| Crystal | System | Functional | Remark | Result |
|---|---|---|---|---|
| clean β-Si3N4(0001) surface | surface N atom (bonded to H and 2 Si; 0.3 Å below the adsorbate-free surface's top heavy atom) beside reacted AsH3 (split into AsH (on N and Si), H (on Si) and H (on N)), at a coverage of 0.67/nm² | r2SCAN ΔSCF on r2SCAN+rVV10 geometries | its lab check passed, but had no case like this; the surface is metastable, as it has a lower form; other products may be lower | E_B(N 1s) (adsorbate-free surface E_vac = 0, calibrated to one experimental line) 403.59 eV; N 1s binding energy shift relative to the substrate peak 0.96 eV; initial-state part of BE(N 1s) − BE(substrate N 1s) 0.45 eV; final-state contribution to the N 1s core-level shift relative to the substrate peak 0.51 eV |
| Mn3 adsorbed on single-layer 1T-HfS2 | putative global minimum, unreacted with the surface | r2SCAN+rVV10 | this method missed its lab check; its magnetic state differs between methods; the flat form isn't level | energy released per atom when isolated adatoms aggregate into the cluster (positive if exothermic) -0.26 eV; detachment energy of one atom to an isolated adatom -0.19 eV; average energy per atom needed to remove all atoms of the cluster from the surface to vacuum as free atoms 2.14 eV |
| AgCl(100) facet | top Ag atom (originally bonded to 4 Cl) carrying 1 THF, surface area of 1.81 nm² per cell | r2SCAN+rVV10 | the whole slab distorted, so it may not be the real surface | atoms-in-molecules (AIM) Bader charge of Ag 0.63 e; sum of the Bader charges of the ligands 0.03 e; displacement of the Ag atom away from the surface 0.09 Å; shortest surface bond of the Ag atom 2.64 Å; CN of Ag to the surface (remaining bonds, excluding ligands) 4 |
| amorphous-phase Ga2O3 | Ga atom (bonded to 4 O; 2.46 Å from the defect) at an O vacancy holding two H (charge 0; as two H on metals; the missing O was bonded to 3 Ga; nearest metals Ga at 1.6 Å, Ga at 2.0 Å, Ga at 2.1 Å, Ga at 3.0 Å and Ga at 3.6 Å) | r²SCAN | such values missed their lab check; a learned potential made the glass | ⁷¹Ga QCC (C_Q) -12.1 MHz; asymmetry parameter of the nuclear quadrupole interaction 0.87 |
| 3C-silicon carbide | pair made of C-site N and a Si monovacancy, 3C polytype, charge -1, spin 1, about C3v symmetry, nucleus: Si with 4 C at 1.88 to 1.89 Å, 4.66 Å from the atom with the most spin, mean of 6 alike | HSE06 | the isotropic part lacks core polarization | isotropic hyperfine constant a(²⁹Si) -1.59 MHz; anisotropic part b of the silicon-29 hyperfine interaction (where A∥ = a + 2b) -0.43 MHz |
| lanthanum-doped tetragonal ZrO2 (space group P42/nmc) with La on 6.25% of its cation sites and compensating vacancies on 1.56% of its O sites | on a (001) polar-phase template at -3% epitaxial strain, in its own energetically favored orientation, one Zr30La2O63 quasirandom configuration | HSE06 on r2SCAN+rVV10 geometries | not checked against measurements | highest occupied energy level vs. that of the ferroelectric Pca2_1 film, aligned on the anions -0.08 eV; CBO with respect to the polar Pca21 film, aligned at the anions 0.40 eV |
| the gas-phase ligand exchange AlH2(C2H5) + BH3 → AlH3 + BH2CH2CH3 | - | ωB97M-V//ωB97X-D3(BJ) | not checked against measurements | heat of reaction ΔH at 298 K -21.6 kJ mol⁻¹; reaction Gibbs free energy (T = 100 °C, p = 1 bar) -22.7 kJ mol⁻¹; reaction Gibbs free energy (T = 200 °C, p = 1 bar) -23.2 kJ mol⁻¹; reaction Gibbs free energy (T = 300 °C, p = 1 bar) -23.5 kJ mol⁻¹; reaction Gibbs free energy (T = 400 °C, p = 1 bar) -24.0 kJ mol⁻¹ |
| gas-phase dissociative electron attachment e⁻ + SnMe3(NiPr2) → SnMe3 + NiPr2⁻ | - | B2GP-PLYP-D3(BJ)//ωB97X-D3(BJ) | not checked against measurements | thermodynamic threshold energy at 0 K 1.99 eV |
| interstitial H near the interface of Al2O3 on cation-terminated In0.5Ga0.5As(001) | 0.1 Å into the amorphous Al2O3 from interface 1, the upper cation-terminated (001) face of In0.5Ga0.5As against Al2O3, bonded to 1 O at charge +1, bonded to 1 O at charge -1 | HSE06 | one site in one model; the H stays a proton, with its electrons on the stack's own atoms; its depth differs with its charge; this method missed its lab check | spacing of the (q/q−1) and (q+1/q) charge transition levels, U_eff = ε(q/q−1) − ε(q+1/q), at q = 0 -0.50 eV |
| product complex of the gas-phase silylation Co(EtCp)2 + SiH4 → Co(EtCp)(SiH3) + EtCpH | doublet; EtCpH: 1-ethylcyclopentadiene | ωB97X-D3(BJ) | - | molar entropy at 298 K and 1 bar referenced to the isolated reactants -145.4 J/(mol K); C···Si separation in the additional bonding contact between the reactants 2.73 Å; MBO of the extra C–Si bond between the two reactants 0.23; q_Hirshfeld (first reactant fragment) 0.10 e; net unpaired spin population on the atoms from the first reactant 1.05 |
| monoclinic HfO2(001) sandwiched between Ti3AlC(001) electrodes | added Si atom (bonded to 1 C at 1.99 Å, 2 Al at 2.72 to 2.73 Å and 1 Hf at 3.22 Å; in the electrode's outer plane) at Si on Ti's site (in the electrode's outer plane) in a stack | LAK ΔSCF on r2SCAN geometries | atoms' shifts narrowly missed their lab check; one small model of the interface; atoms move off their sites; the stack's own moments are left out; the oxide's binding energies are probably too high | Si 2p BE (vs. E_F, calibrated to one measured line) 100.03 eV |
| free-standing 6-cation-layer (100) slab of body-centred tetragonal P42/mnm ZnO | 2 H2O adsorbed per side per 36 Å², (2×1) surface unit cell, indices of the 5.5 × 5.5 × 3.3 Å bulk cell | one-shot HSE06 on r2SCAN+rVV10 orbitals and geometries | not checked against measurements | energy relative to bulk wurtzite (P63mc) and isolated H2O at 0 K 26.7 meV per cation; ΔE_parent−wz with bulk wurtzite (P63mc) as reference 50.7 meV per cation |
| N2H4 adsorbed on the MeCp-precovered Ir(211) surface (1.6 MeCp/nm²) | in-plane cell area 1.82 nm² | rev-vdW-DF2 | - | d(N_ads–Ir_surf), shortest 2.15 Å; longest N-H bond length in the adsorbate 1.05 Å; length of the N–N bond in the adsorbed state 1.47 Å |
| hexagonal germanium dioxide | pair made of O-site F and an O monovacancy, charge 0, spin 1/2, about C1 symmetry, nucleus: F with 1 Ge at 1.73 Å, part of the defect, 3.17 Å from the atom with the most spin | PBEsol on HSE06 geometries | this charge is never the stable one; in a test radical the isotropic part was over 25% off the all-electron value | isotropic part of the fluorine-19 hyperfine coupling 22.9 MHz; ¹⁹F dipolar hyperfine coupling T (A∥ = A_iso + 2T) 4.10 MHz |
| amorphous-phase InGaZnO4 | O atom (of those within 4 Å) whose 1s level changes most at an O vacancy holding one H (charge -1; with two electrons trapped on metals) | LAK ΔSCF on r2SCAN geometries | not checked against measurements; a learned potential made the glass; without the cell's charged background, about 0.2 eV higher per unit of positive charge; most sites may ionize in a larger cell; some sites aren't minima in HSE06; some sites include a lasting rearrangement of the glass; most sites are probably less stable than at charge +1 | site-averaged O 1s CLS (66 sites, site BE minus mean O BE in the defect-free film) -0.40 eV; O 1s core-level binding energy shift relative to the O average in the defect-free film (minimum over 66 sites) -1.32 eV; O 1s core-level shift (CLS) from the mean O 1s BE of the defect-free film, maximum across 66 sites 0.90 eV; ΔE_B(O 1s) averaged over the 6 sites with a first coordination shell of 2 Ga and 1 Zn, measured from the mean O value in the film without defects -0.22 eV; ΔE_B(O 1s) averaged over the 5 sites with a first coordination shell of 1 Ga and 2 Zn, measured from the mean O value in the film without defects -0.63 eV; ΔE_B(O 1s) averaged over the 9 sites with a first coordination shell of 2 In and 1 Ga, measured from the mean O value in the film without defects -0.28 eV |
| SiO2 on Si0.5Ge0.5(001) strained to Si | Si dangling bond (backed by two Si and one Ge, a centre of the Pb family) with added OH near the interface, 0.9 Å into the Si0.5Ge0.5 from interface 1 | HSE06 | one site in one model; shallow levels aren't counted; a lower structure may be missing; includes a wider rearrangement of the stack | q (E_VBM ≤ E_F ≤ E_CBM, Si0.5Ge0.5) 0.00 e |